rhombohedral ordered W0.5Mo0.5O3 in No. 160 by HSE06 -> total magnetic moment per atom 0.0 Bohr magnetons per atom